- alpha-Li3N, under biaxial strain of -1% in the (0001) plane: DFT (PBEsol) strain energy Es 1.490 meV/atom, average of the two in-plane principal stresses (tension taken as positive) -1.694 GPa
- monoclinic GaAlO3, +2.25% shear deformation between [001] and [010]: PET-OMAD-S+D3(BJ) (machine-learned potential) strain energy Es 0.940 meV/atom, tangential stress 1.377 GPa
- KMgSb (P4/nmm), -1.5% biaxial strain in the (110) plane: DFT (PBE) strain energy Es 2.138 meV/atom, average of the two in-plane principal stresses (tension taken as positive) -0.763 GPa
- Ga3Al3As2Sb4 (Cm), under biaxial strain of -2.4% in the (100) plane: PET-OMat-S (machine-learned potential) strain energy Es 11.02 meV/atom, average of the two in-plane principal stresses (tension taken as positive) -2.730 GPa
- SnSi3 (R3m), (0001)-plane biaxial strain: +4.5%, cell clamped out of plane: DFT-LDA strain energy Es 48.66 meV/atom, average of the two in-plane principal stresses (tension taken as positive) 6.785 GPa
- rock-salt TlBr (Fm-3m), ε_[001] = +1.2%, uniaxial: DFT (PBEsol) strain energy Es 0.654 meV/atom, longitudinal stress in uniaxial tension (+) or compression (−) 0.511 GPa
- ZrTiS4 (P-3m1), +1% biaxial strain in the (0001) plane: DFT-LDA strain energy Es 1.804 meV/atom, average of the two in-plane principal stresses (tension taken as positive) 1.632 GPa
- Hf2TiGeO8 (P2), ε_[001] = +1.5%, uniaxial: PET-MAD-S 1.6 (machine-learned potential) strain energy Es 0.760 meV/atom, longitudinal stress in uniaxial tension (+) or compression (−) 1.308 GPa
- Ti2GeSi3 (C222), +5.4% shear deformation between [010] and [001]: MACE-MPA-0 (machine-learned potential) strain energy Es 8.118 meV/atom, tangential stress 3.145 GPa
- In2GaAlSb4 (P3m1), under biaxial strain of +2.4% in the (0001) plane: DFT (PBEsol) strain energy Es 10.68 meV/atom, average of the two in-plane principal stresses (tension taken as positive) 2.196 GPa
- TiO2 (P3121), +2.4% biaxial strain in the (0001) plane: Buckingham (force field) strain energy Es 2.752 meV/atom, average of the two in-plane principal stresses (tension taken as positive) 0.871 GPa
- GeSi5N8 (Pm), (010)-plane biaxial strain: +3%, cell clamped out of plane: DFT (PBEsol) strain energy Es 32.97 meV/atom, average of the two in-plane principal stresses (tension taken as positive) 15.49 GPa
- Hg2SSe (P-4m2), -0.5% biaxial strain in the (001) plane: r2SCAN meta-GGA (remark: doubtful: it includes the strain energy of another functional's geometry) strain energy Es -0.541 meV/atom
- Ti (P6/mmm), ε_[11-20] = -0.5%, uniaxial: PET-OMAD-S (machine-learned potential) strain energy Es 0.244 meV/atom, longitudinal stress in uniaxial tension (+) or compression (−) -0.875 GPa
- Zn2GeSiN4 (P2_1), (001)-plane biaxial strain: +1%, cell clamped out of plane: DFT-LDA strain energy Es 3.080 meV/atom, average of the two in-plane principal stresses (tension taken as positive) 4.815 GPa
- Au2In6Sn (P-3m1), under biaxial strain of -1.2% in the (0001) plane: SevenNet-0 (machine-learned potential) strain energy Es 0.659 meV/atom, average of the two in-plane principal stresses (tension taken as positive) -0.307 GPa